compound, case, theory, remark, result
(101) surface of α-cristobalite SiO₂ with 4.9 Q³ silanols/nm², "band of the O-H stretch of OH bonded to Hf (the 2nd highest in wavenumber of 3 such; one mode per cell) at the reacting site before the step Hf-O-H* + InMe3 → Hf-O-InMe2* + CH4 (earlier: HfCl4 binds at O-H and loses Cl as HCl, then H2O replaces the grafted group's Cl with OH, releasing HCl (three times)), cell area 1.6 nm²", rev-vdW-DF2, -, ⟨d⟩ of the stretching bonds 0.969 Å
bare Ru(0001), "band of the C-O stretch of CO bonded to W (the lower in wavenumber of 2 such; 2 modes per cell) at the reacting site before the step W(CO)5* → W(CO)4* + CO* (earlier: W(CO)6 dissociates at its bond to CO), 1.0 nm² cell", r2SCAN+rVV10, -, ⟨d⟩ of the stretching bonds 1.146 Å; Cartesian spring constant between the bonded atoms along the internuclear axis 102.1 eV/Å²
amorphous InGaZnO4 with 6.9 OH per nm², "band of the Ga-O stretch of O bonded to Ga and Si (mixed with the Si-O stretch of O bonded to Ga and Si; one mode per cell) at the reacting site before the step O-H* + O-SiH3* → (O)2SiH2* + H2 (earlier: SiH3(NiPr2) binds at O-H and loses NiPr2 as HNiPr2), 1.2 nm² cell", rev-vdW-DF2, "one small patch, and a learned potential made the glass", ⟨d⟩ of the stretching bonds 1.806 Å
β-Si3N4(0001) with 6.0 NH2 and 6.0 NH per nm², "band of the C-C stretch of CH3 bonded to C (mixed with the rock of CH3 bonded to C; bend of CH bonded to two C and Ru; one mode per cell) at the reacting site after the step N-H* + Ru(EtCp)(dmpd) → N-Ru(EtCp)* + Hdmpd (dmpd = 2,4-dimethylpentadienyl), 1.5 nm² cell", rev-vdW-DF2, the product may have lower forms, ⟨d⟩ of the stretching bonds 1.529 Å
hydroxylated monoclinic HfO₂(1̄11) slab carrying 2.3 bridging and 2.3 terminal OH groups per square nanometer, "band of the Hf-N stretch of NH bonded to C and Hf (mixed with the skeletal bend at CH bonded to two C; bend of NH bonded to C and Hf; the higher in wavenumber of 2 such; one mode per cell) at the reacting site after the step OH* + aniline → NHPh* + H2O, cell area 1.3 nm²", rev-vdW-DF2, the product may have lower forms, ⟨d⟩ of the stretching bonds 2.143 Å
"OH/H-terminated Si(100)-(2×1) (one of each per dimer, all OH on the same side of the dimer row)", "band of the symmetric Si-O stretch of O bonded to two Si (mixed with the symmetric Si-C stretch of CH3 bonded to Si; one mode per cell) at the reacting site after the step O-H* + SiMe3(NMe2) → O-SiMe3* + HNMe2, cell area 1.2 nm²", r2SCAN+rVV10, the product may have lower forms, ⟨d⟩ of the stretching bonds 1.652 Å; Cartesian spring constant between the bonded atoms along the internuclear axis 22.3 eV/Å²; share of the assigned vibration in the band 57 %